{"formula": "Ni₄O₃Se", "sg": "I4̄2m, No. 121", "xc": "PBEsol+DMFT", "largest lasting magnetic moment of any d shell in the paramagnetic regime [Bohr magnetons]": 0.723, "largest instantaneous d-electron local moment [Bohr magnetons]": 1.345, "quasiparticle mass enhancement": 3.244}
{"formula": "B₂Fe₃Pt", "sg": "Fmm2, No. 42", "xc": "PBEsol+DMFT", "largest lasting magnetic moment of any d shell in the paramagnetic regime [Bohr magnetons]": 1.553, "largest instantaneous d-electron local moment [Bohr magnetons]": 2.224, "quasiparticle mass enhancement": 3.237}
{"formula": "BiCo₂Mn", "sg": "Immm, No. 71", "xc": "PBEsol+DMFT", "largest lasting magnetic moment of any d shell in the paramagnetic regime [Bohr magnetons]": 3.676, "largest instantaneous d-electron local moment [Bohr magnetons]": 3.796}
{"formula": "VZn₂", "sg": "P6/mmm, No. 191", "case": "same cell size and shape as VCu₂", "xc": "PBEsol+DMFT", "largest lasting magnetic moment of any d shell in the paramagnetic regime [Bohr magnetons]": 1.314, "largest instantaneous d-electron local moment [Bohr magnetons]": 2.296, "quasiparticle mass enhancement": 2.367}
{"formula": "Mo₂NbSi₆", "sg": "C222, No. 21", "xc": "PBEsol+DMFT", "largest lasting magnetic moment of any d shell in the paramagnetic regime [Bohr magnetons]": 0.091, "largest instantaneous d-electron local moment [Bohr magnetons]": 1.700, "quasiparticle mass enhancement": 1.082}
{"formula": "O₂Ti", "sg": "P2₁/c, No. 14", "case": "same cell size and shape as HfO₂", "xc": "PBEsol+DMFT", "largest lasting magnetic moment of any d shell in the paramagnetic regime [Bohr magnetons]": 0.000, "largest instantaneous d-electron local moment [Bohr magnetons]": 1.164}
{"formula": "Li₃Ru", "sg": "P6₃/mmc, No. 194", "case": "same cell size and shape as Mg₃Ru", "xc": "PBEsol+DMFT", "largest lasting magnetic moment of any d shell in the paramagnetic regime [Bohr magnetons]": 1.125, "largest instantaneous d-electron local moment [Bohr magnetons]": 1.678, "quasiparticle mass enhancement": 2.735}
{"formula": "GaRhSr", "sg": "P4/nmm, No. 129", "case": "(001)-plane biaxial strain: +1.5%", "xc": "PBEsol+DMFT", "largest lasting magnetic moment of any d shell in the paramagnetic regime [Bohr magnetons]": 0.037, "largest instantaneous d-electron local moment [Bohr magnetons]": 1.115, "quasiparticle mass enhancement": 1.031}